Computed values

Task: estimate the r2SCAN+rVV10 result for LiEuInS3 (space group Cmcm).
Answer: energy of formation -1.51 eV/atom

Q: What does r2SCAN+U give for Na3Cr3Ti2O10 (space group Cm)?
A: The density is 3.82 g/cm³ and the energy above competing phases is 7 meV/atom.

Task: estimate the G₀W₀@r2SCAN (with r2SCAN's spin-orbit coupling added) result for TlAg(NO2)2 (space group C2/m).
Answer: calculated least direct gap by G0W0 with spin-orbit coupling 3.23 eV and calculated excess of the least direct gap over the band gap by G0W0 with spin-orbit coupling 0.20 eV

Q: What does r2SCAN give for rock salt barium monotelluride?
A: The density is 4.99 g/cm³, the energy above competing phases is -311 meV/atom and the cohesive energy is 4.27 eV/atom.
Experimentally, it has a density of 5.13 g/cm³ (298 K) and a cohesive energy of 707 kJ/mol (heats of formation).

Task: estimate the r2SCAN result for Rb3K2I5 (space group C2/m).
Answer: energy of formation -1.68 eV/atom

Task: estimate the r2SCAN+rVV10 result for La2MnVO6 (space group R-3).
Answer: lead of parallel spins over the best other order 6.3 meV per magnetic atom

Q: What does r2SCAN give for Ti3PdAl2 (space group R-3m) (remark: the magnetic order is undecided)?
A: The largest atomic moment is 0.72 μB, the magnetisation is 0.00 T, the size of the spin polarisation at Fermi level is 0.0 % and the lead of parallel spins over the best other order is -6 meV per magnetic atom.

Task: estimate the r2SCAN result for Ag2HgO2 (space group P43212).
Answer: net moment 0.00 μB/atom

Q: What does PBEsol give for SrZrGeO5 (space group C2/c)?
A: The Debye mean of the sound speeds is 3.23 km/s, the highest sound speed in any direction is 7.14 km/s, the lowest sound speed in any direction is 1.60 km/s, the acoustic impedance of a polycrystal is 28.1 MRayl and the least lattice thermal conductivity at 300 K by Cahill's model is 0.98 W/(m K).

Q: What does HSE06 give for IrPTe (space group P2_13)?
A: The calculated least direct gap is 2.24 eV.

Q: What does HSE06 give for K3WN3 (space group Cmcm)?
A: The calculated band gap is 2.49 eV.

Task: estimate the r2SCAN+rVV10 result for La10Te9 (space group R-3m).
Answer: energy of formation -1.71 eV/atom